Formula & Space group & System & Functional & Remark & Result \\
\hline
trigonal W3TaSe7Te & P3m1 & Mo substitutional on W (Mo_W) (site 1 of 3), 8.33% Mo & HSE06+D3(BJ) & doubtful: the cells may be in different spin or electronic states, so their differences needn't come from the stated change & density of electronic states g(E) within roughly 0.4 eV on either side of the Fermi level 0.127 states/eV per atom \\
hexagonal Ta2Ba4O9 & P63/m & Na substitutional on Ba (Na_Ba) (site 2 of 3), 1 in 8 & DFT (LDA) & doubtful & net μ_spin per cell 1 μB; highest spin magnetic moment among all atomic sites 0.109 μB \\
monoclinic NiCoZr2(010) surface & P21/m & 8.0 Å film & HSE12 & - & calculated band gap Eg 0.00 eV \\
tetragonal Ga2S2Te & I41md & Ta substitutional on Ga (Ta_Ga), 1 in 16 & DFT (LDA) & doubtful: it includes the strain energy of another functional's geometry & substitution energy E_sub 2.22 eV \\
tetragonal Fe2Ge(001) surface & I4/mmm & 11.6 Å film & hybrid DFT (HSE06) & doubtful: it includes the strain energy of another functional's geometry & surface energy 2.26 J/m2 \\
monoclinic IrN2 (iridium dinitride) & P21/c & (001) facet, 9.3 Å film & DFT (r2SCAN) & - & work function 5.09 eV \\
monoclinic LiNaH2S2 & C2 & - & hybrid DFT (HSE06) & - & calculated largest spacing between adjacent energy levels near the Fermi level 4.487 eV; calculated HOMO-LUMO gap 4.487 eV \\
Cu8Se & I4/mmm & - & DFT (r2SCAN) & - & density of electronic states g(E) within roughly 0.2 eV on either side of the Fermi level 0.301 states/eV per atom \\
rhombohedral Y8CSe3S4 & R-3m & neutral vacancy on the Y sublattice (V_Y) (next to 3 S and 3 Se), 32-atom cell, from the pure elements & MS0 & doubtful: it includes the strain energy of another functional's geometry & formation enthalpy 0.82 eV \\
rhombohedral Cu4ZrMg3 & R-3m & - & DFT (r2SCAN) & - & cell length a 4.454 angstrom; c-axis lattice parameter 22.00 angstrom \\
rhombohedral LuH2Br & R-3m & - & r2SCAN+D3(BJ) & - & volume 14.5 A^3/atom \\
tetragonal AgPd2Ca3 & P4/mmm & Au substitutional on Ag (Au_Ag), 1 in 4 & hybrid DFT (HSE06) & - & density of electronic states g(E) within roughly 0.4 eV on either side of the Fermi level 0.324 states/eV per atom \\
hexagonal NbTiCAs(11-20) surface & P-6m2 & 8.1 Å film & DFT (r2SCAN) & - & work function 4.06 eV \\
tetragonal Bi2O2Te (bismuth oxytelluride) & I4/mmm & Mn substitutional on Bi (Mn_Bi), 1 in 10 & DFT (PBEsol) & - & substitution energy E_sub -0.03 eV \\
triclinic Ag3CuSi2S2Se4 & P1 & - & PET-OMAD-S (machine-learned potential) & - & formation energy -0.28 eV atom⁻¹ \\
tetragonal Pt2Pd4Mg2B & I4/mmm & - & LAK & - & density of electronic states g(E) within roughly 0.4 eV on either side of the Fermi level 0.442 states/eV per atom \\